[r²SCAN+rVV10] bare TiN(100), Mo atom (in F5Mo; bonded to 5 F, and to N of the surface) of the adsorbed product of the step MoF6 → MoF5* + F*, coverage 0.86 per nm² (remark: the program warned about the relaxation's electronic state; may be in another magnetic state; the product may have lower forms): shortest bond length Mo-F = 1.89 Å, longest bond length Mo-F = 2.06 Å, bond length Mo-N (to the surface) = 2.11 Å, height above the adsorbate-free surface's top heavy atom = 2.1 Å
[r²SCAN+rVV10] bare a-InGaZnO4, Mo atom (bonded to 6 F, and to O of the surface) of intact adsorbed MoF6, areal coverage of 0.86 per square nanometer (remark: one small patch, and a learned potential made the glass; partly dissociated, with a bond stretched by over 18%; a bond of the surface opens): shortest bond length Mo-F = 1.82 Å, longest bond length Mo-F = 2.29 Å, bond length Mo-O (to the surface) = 1.77 Å, height above the adsorbate-free surface's top heavy atom = 1.1 Å